DFT results

HfTa2Nb5N8 in P1 was studied in r2SCAN+SOC (remark: doubtful: the average over energy may be far from the value at the Fermi level itself, and can even change the other way), where its electronic density of states near the Fermi level (within about 0.4 eV) equals 0.246 states/eV per atom.
Within HSE06, the (100) surface of VPt7 in I4/mmm (3.9 Å film) is found to have a net magnetic moment μ of 0.05 Bohr magnetons per atom.
Within HISS+SOC, a (10-10) slab of Sr3P2 (strontium phosphide) in P-3m1 (film thickness 17.6 Å) is found to have a computed band gap of 0.67 eV.
A (100) slab of Sr2Sc2Bi2S in I4/mmm (film thickness 12.2 Å) was studied in LDA, where its computed band gap equals 0.00 eV.
Within PBEsol, Ca2MoN3 in P-1 (remark: without LO-TO splitting) is found to have a top zone-centre optical mode of 892 1/cm.
Hafnium at the iron position in rhombohedral bismuth ferrite in R3c (sublattice concentration 1/6) was studied in PBEsol (remark: doubtful: the moment doesn't fit the electron count, so bands are partly filled on this k-mesh), where its net magnetic moment of the simulation cell (spin only) equals 4.546 μ_B and its max. atomic spin moment ms equals 3.611 μ_B.
A (110) slab of MgLa2O4 in Cmce (film thickness 12.5 Å) was studied in PBEsol, where its computed band gap equals 3.26 eV.
Within HSE06, a (010) slab of Ni2GaS3 in Cc (film thickness 5.4 Å) (remark: doubtful: it includes the strain energy of another functional's geometry) is found to have an E_surf of 0.54 J/m2.
Selenium at the sulfur position in Mg4STe3 in Pmn2_1 (sublattice concentration 1/4) was studied in TM (remark: doubtful: it includes the strain energy of another functional's geometry), where its substitution energy E_sub equals 0.42 eV.
La3CuAl3Si2 in P31m was studied in vdW-DF-cx, where its electronic density of states near the Fermi level (within about 0.4 eV) equals 0.469 states/eV per atom.
A (0001) slab of RhCu2 in P-3m1 (film thickness 6.3 Å) was studied in HSE12s, where its electronic density of states near the Fermi level (within about 0.2 eV) equals 0.471 states/eV per atom.
Lead at the nickel position in Cr3Si-type V3Ni (sublattice concentration 1/8) was studied in HSE06, where its electronic density of states near the Fermi level (within about 0.4 eV) equals 0.794 states/eV per atom.
Within r2SCAN, LaCe2Fe3Ge9 in Fmm2 is found to have a density of 7.536 g/cm³, an avg. NN distance rNN of 2.441 Å, an a of 6.063 Å, a unit cell dimension b of 18.20 Å, a lattice parameter c of 9.910 Å and a mean bond length at the Ce site for 17-fold coordination of 3.271 Å.
Within HSEsol, Ti2Ag in I4/mmm is found to have an electronic density of states near the Fermi level (within about 0.4 eV) of 0.417 states/eV per atom.
A (10-10) slab of MgCuAs in P6_3mc (film thickness 7.1 Å) was studied in vdW-DF, where its electron affinity equals 4.14 eV.
Within PBEsol+DMFT, Sr2Ni3AuSb4 in C222 is found to have a maximum long-time d-shell magnetic moment in the paramagnetic phase of 0.226 μ_B and a largest instantaneous d-shell moment m_inst of 0.979 μ_B.
ScAgGa in P6_3/mmc was studied in PET-MAD-S 1.6 (machine-learned potential), where its K0 equals 88 GPa.
BaIrAl2In2 in Pmc2_1 was studied in PET-OMat-S (machine-learned potential), where its volume per atom equals 24.0 Å3/atom.
Within HSE06, the (110) surface of Pt2Pd in I4/mmm (3.9 Å film) is found to have a workfunction of 5.60 eV.
A (10-10) slab of rhombohedral polonium (film thickness 9.6 Å) was studied in PBEsol, where its avg. NN distance rNN equals 3.169 Å, its slab thickness between the outermost nuclei equals 7.899 Å and its smallest interatomic separation equals 3.132 Å.
In4Al12SnSb15 in Imm2 was studied in PBEsol, where its computed largest spacing between adjacent energy levels near the Fermi level equals 0.737 eV and its computed energy gap between occupied and unoccupied states equals 0.000 eV.
Within r2SCANh, Br substituting for O in reidite (ZrSiO4) in I41/a (1 in 16) is found to have a computed largest spacing between adjacent energy levels near the Fermi level of 3.744 eV, a computed energy gap between occupied and unoccupied states of 0.855 eV, a net magnetic moment of the simulation cell (spin only) of 1 μ_B and a max. atomic spin moment ms of 0.519 μ_B. Experimentally, undoped ZrSiO4 (body-centred tetragonal, I41/amd) has a band gap of 6.5 eV (approximate).
Within WC, silicon at the arsenic position in Al4P3As in P3m1 (sublattice concentration 1/4) (remark: doubtful: the moment doesn't fit the electron count, so bands are partly filled on this k-mesh) is found to have a computed largest spacing between adjacent energy levels near the Fermi level of 1.004 eV and a computed energy gap between occupied and unoccupied states of 0.000 eV.
Within PBEsol, Ag6GeSO8 in I41/amd is found to have a reflectivity at 589 nm of 23.29 %, an optical constant n at 589 nm of 2.709, an extinction coefficient at 589 nm of 0.608, an optical constant n at 193 nm of 2.004 and an extinction coefficient at 193 nm of 0.874.